DFT results

## YScS3 (C2/m, no. 12)
LDA results
remark: doubtful
electron effective mass m*: 0.70 m_0

## NaRhSe2 (R3m)
r2SCAN results
electron effective mass m*: 0.29 m_0

## CdSc2O4 (P-42m, no. 111)
r2SCAN results
electron effective mass m*: 0.49 m_0

## Ca2ZnO2ClBr (I4mm)
vdW-DF-C09 results
electron effective mass m*: 0.72 m_0